Computed values

Formula & System & Method & Remark & Result \\
\hline
hydroxylated m-ZrO2(001) slab with 7.5 bridge-bonded OH per nm² of surface & Cl atom (in Cl2HHfO; bonded to Hf; accepting an H bond from O; one of 2 alike) of the adsorbed product of the step O-HfCl3* + H2O → O-HfCl2(OH)* + HCl (earlier: HfCl4 binds at O-H and loses Cl as HCl), surface coverage 0.93 nm⁻² & r²SCAN on r²SCAN+rVV10 geometries & the product may have lower forms & ground-state q_Bader(Cl) -0.70 e; QTAIM charge of Cl in the presence of the core hole, including the hole's charge 0.05 e; gain in QTAIM electron population of the adsorbate due to the core hole (exaggerates the charge transfer) 0.19; peak-to-peak variation of the initial-state chlorine 2p3/2 shift among like atoms 0.06 eV \\
bare h-La2O3(0001) & Cl atom (bonded to Hf, and to 2 La of the surface) of intact adsorbed HfCl4, surface coverage 0.83 nm⁻² & r²SCAN on r²SCAN+rVV10 geometries & a little less sure, as it converged slowly & QTAIM charge of Cl in the presence of the core hole, including the hole's charge 0.01 e; gain in QTAIM electron population of the adsorbate due to the core hole (exaggerates the charge transfer) 0.14 \\